First-principles data

LiIn₃GaP₃TeS (space group P2, monoclinic); r²SCAN+rVV10; r2SCAN phonon thermal conductivity in the a direction at 300 K from Boltzmann transport theory: 11.88 W m-1 K-1; lattice thermal cond. κ_latt ∥ b (T = 300 K, r2SCAN, Boltzmann eq.): 11.36 W m-1 K-1; lattice contribution to the c-axis thermal conductivity at 300 K from Boltzmann transport theory at the r2SCAN level: 4.76 W m-1 K-1; phonon mean free path at which the normalized cumulative κL reaches 0.5 (BTE with r2SCAN, T = 300 K): 150.4 nm; κL (avg., isotopically pure, 300 K, r2SCAN-BTE): 9.55 W m-1 K-1; fractional four-phonon contribution to the inverse lifetime of heat-carrying phonons at 300 K from Boltzmann transport theory at the r2SCAN level: 13.8 %